(010) monoclinic HfO2 surface in P2_1/c, thickness t = 7.8 Å
functional: HSE06@PBE
electron affinity (EA): 1.6 eV
lab value: HfO2 (phase not stated): electron affinity 2.5 eV

(10-10) hexagonal TeZn surface in P6_3mc, thickness t = 14.8 Å
functional: PBEsol
electron affinity (EA): 3.6 eV
lab value: TeZn (zincblende, F-43m): electron affinity 3.53 eV

(100) LaO8Si2Ta surface in I-4m2, thickness t = 6.9 Å
functional: HSE06@PBE
electron affinity (EA): 3.3 eV

WSSe in R3m, sheet, 2 layers
functional: LDA
remark: doubtful
electron affinity (EA): 4.9 eV